Calculated properties

| crystal | symmetry | system | theory | remark | result |
|---|---|---|---|---|---|
| In4Al3N4P3 | Imm2, no. 44 | - | r2SCAN+rVV10 | - | E_f -0.41 eV/atom |
| CuNi2Ru3 | P4mm, no. 99 | -1.5% (001) biaxial strain | PET-OMAD-S (machine-learned potential) | - | mean atomic volume 12.1 Å^3/atom |
| MnCoPtAl | F-43m | - | OFR2 | - | density of states N(E) averaged over approximately EF ± 0.2 eV 0.209 states/eV per atom; average Fermi velocity 7.644 10⁵ m/s; degree of spin polarisation around EF 98.55 %; maximum local spin moment 3.452 μB |
| Al3Ga2NAs4 | R3m, no. 160 | - | DFT-r2SCAN | - | E_f -0.49 eV/atom |
| Ga2SeTe2 | R3m, no. 160 | - | DFT (LDA) | - | density of states N(E) averaged over approximately EF ± 0.2 eV 0.395 states/eV per atom |
| CaSrNaKCl6 | R3, no. 146 | - | DFT-r2SCAN | - | electron effective mass 0.45 m_0 |
| In2Zn5S8 | I-4m2, no. 119 | +1.6% strain along [110], no Poisson relaxation | DFT-HSE06 | - | average nearest-neighbor distance ⟨dNN⟩ 2.353 Å; distance from sulfur to the closest atom in its first coordination shell 2.319 Å; longest S bond length in the first coordination shell 2.519 Å |
| Mn3Rb2O4 | C2/c, no. 15 | - | PBE+U | - | magnetization M 0.00 Bohr magnetons per atom |
| AgPt2CoAl4 | Cmmm | - | DFT-HSE06 | - | calculated bandgap energy 0.00 eV |
| In2CuNi | P-6m2, no. 187 | - | DFT-HSE06 | doubtful | average Fermi velocity 7.564 10⁵ m/s |
| In2Pt3CuCe4 | Amm2, no. 38 | - | DFT-PBEsol | - | mean atomic volume 22.0 Å^3/atom |
| SnBa6O8 | Fm-3m, no. 225 | - | SevenNet-0 (machine-learned potential) | - | isotropic aggregate VP 4.568 km s⁻¹; transverse acoustic velocity vT in polycrystalline form 2.540 km s⁻¹; Debye temperature derived from elastic moduli 303.0 K |
| RhSeBr | P3m1, no. 156 | in the unit cell of RhTeBr | rev-vdW-DF2 | - | elastic stiffness constant C33 5.03 GPa; elastic stiffness constant C44 5.60 GPa; VRH Poisson's ratio 0.146 |
| Zn2MgPbTe4 | P3m1, no. 156 | - | PET-MAD-S 1.6 (machine-learned potential) | - | E_f -0.60 eV/atom |
| Ge2SeTe | - | 2D form, +3% uniaxial strain along the shortest lattice vector, other dimensions fixed | HSE12s | - | calculated lowest direct bandgap 1.135 eV; harmonic mean of the directional hole effective masses 0.150 m_0 |
| Ag8TaZr | C2/m, no. 12 | - | EAM (force field) | - | mean atomic volume 17.8 Å^3/atom |
| ZrInN2 | P4/mmm, no. 123 | - | DFT-r2SCAN | - | mean atomic volume 12.7 Å^3/atom |
| Ga2Li2SiS6 | Cc, no. 9 | - | MACE-MPA-0+D3(BJ) (machine-learned potential) | - | mean atomic volume 20.0 Å^3/atom |
| Fe11Si | Cmmm | at 9 GPa | DFT-r2SCAN | - | magnetization M 2.26 Bohr magnetons per atom |
| NbLaPb2O6 | C2/m, no. 12 | - | DFT-r2SCAN | - | mean bond length between the Pb site and its 5 nearest neighbours 2.582 Å |
| Ge2S3H2 | R-3, no. 148 | +1.5% biaxial strain parallel to (0001), zero out-of-plane strain | BEEF-vdW | - | calculated lowest direct bandgap 2.722 eV |
| Be2Ge | Fm-3m, no. 225 | - | DFT-r2SCAN | - | VRH Poisson's ratio 0.227; isotropic aggregate VP 6.851 km s⁻¹; transverse acoustic velocity vT in polycrystalline form 4.073 km s⁻¹; Debye temperature derived from elastic moduli 573.4 K |
| Pt3ScGe | P4mm, no. 99 | - | r2SCAN-L | - | E_f -0.80 eV/atom |
| Sc2Y2GaN5 | R-3m | - | PET-OMat-S (machine-learned potential) | - | E_f -1.43 eV/atom |